Calculated properties

compound  symmetry  system  functional  remark  result
Ga₃Mg₄SnSr₄  #6  -  PBEsol  -  formation energy -0.39 eV/atom
(100) Ag₅InSr surface  #119  10.8 Å thick film  PBEsol  -  work function 4.10 eV
Al₂GaN₂P  #1  neutral Al vacancy (VAl) (site 2 of 4), supercell of 24 atoms  OFR2  doubtful  net spin moment of the cell 0.500 μB; largest spin moment on one atom 0.209 μB
Cd4Zn4S3Se5  P3m1  Sb substituting for Se (site 2 of 5), 1 in 15  PBEsol  doubtful: the moment doesn't fit the electron count, so bands are partly filled on this k-mesh  net spin moment of the cell 0.720 μB; largest spin moment on one atom 0.195 μB
(110) InSnZn surface  #216  13.9 Å thick film  PBEsol  doubtful  density of states within about 0.2 eV of the Fermi level 0.473 states/eV per atom
Rb3KAg2P2  Pm, No. 6  neutral K antisite on the Rb site (site 1 of 3), 32-atom cell, from the pure elements  r2SCAN+rVV10  -  formation energy -0.02 eV
NbFeGe  Pnma  (001) surface, 10.5 Å film  r2SCAN+rVV10  -  work function 4.20 eV
Cd₄Se₂SnTe₃  #5  -  SG4  -  density of states within about 0.4 eV of the Fermi level 0.197 states/eV per atom
Al₆CoCu₂Ir  #156  -  SevenNet-l3i5 (machine-learned potential)  -  formation energy -0.51 eV/atom
Mo3VS6Se2  Cm  neutral S vacancy (site 6 of 6), 24-atom cell, from the pure elements  LDA  doubtful: it includes the strain energy of another functional's geometry  formation energy 3.43 eV
(11-20) O₆PtSrW surface  #149  10.5 Å thick film  SCAN+rVV10  doubtful: it includes the strain energy of another functional's geometry  surface energy 1.27 J/m2
low-temperature orthorhombic CuLa₂O₄  -  N replacing O (NO) (6-fold site), 1 out of 16  r2SCAN  -  substitution energy 4.10 eV
Zr3O  P6322  -  vdW-DF2  -  density of states within about 0.4 eV of the Fermi level 0.751 states/eV per atom
RbLiRuF6  P312  (11-20) surface, 5.3 Å film  r2SCAN  doubtful: the run may have ended in a false, metastable or unconverged electronic or spin state  distance between the film's outermost nuclei 4.374 Å
AlCNbW  #164  neutral C vacancy (VC) (next to 6 W), 32-atom cell, μi = μi(pure element)  PBEsol  -  formation energy -0.24 eV
BiO₂Y₂  #139  Mg replacing Y (MgY), 1 out of 10  vdW-DF3-opt2  -  density of states within about 0.4 eV of the Fermi level 0.139 states/eV per atom
HfPt₂S₆  #148  two-dimensional crystal, 1 monolayer  HISS+SOC  -  theoretical smallest direct gap 2.960 eV; hole mass (harmonic mean over directions) 0.849 m_e
V2In  I4/mmm  (100) surface, 7.9 Å film  PET-OMat-S (machine-learned potential)  -  surface energy 1.96 J/m2
Pt₃S₄Se₄V  #6  two-dimensional crystal, 1 monolayer  rVV10  -  formation energy -0.35 eV/atom
rutile O₂Sn  #136  Ru replacing Sn (RuSn), 1 out of 8  optB86b-vdW  -  net spin moment of the cell 2 μB; largest spin moment on one atom 1.419 μB
(11-20) AsAuN₂Ti₄ surface  #187  4.6 Å thick film  HSE06  -  density of states within about 0.2 eV of the Fermi level 0.353 states/eV per atom
Ca4Cd3AuZn8  Cm  -  AM05  -  density of states within about 0.4 eV of the Fermi level 0.513 states/eV per atom
CrIr3  Pmmn  -  TM  -  density of states within about 0.2 eV of the Fermi level 0.910 states/eV per atom
As₂Ga₅P₂Sb  #8  -  PET-OMAD-S (machine-learned potential)  -  shear modulus (Hill average) 37.20 GPa; Young's modulus (Hill average) 93.81 GPa; highest zone-centre vibration of the computed cell 353.4 cm⁻¹; Poisson's ratio (Hill average) 0.261; Vickers hardness (empirical estimate) 5.617 GPa; longitudinal speed of sound in a polycrystal 4.790 km/s